spin-polarised G0W0@HSE06 run on Mn2Ge3O8 [#12], start: HSE06 finished: height of the lowest empty d state above the conduction band bottom from one-shot GW on top of HSE06 = 2.79 eV